GaAlN2 (Cm), neutral N vacancy (site 3 of 6), relative to the pure elements, supercell of 24 atoms | DFT-LDA (remark: doubtful: it includes the strain energy of another functional's geometry) | defect formation energy 5.59 eV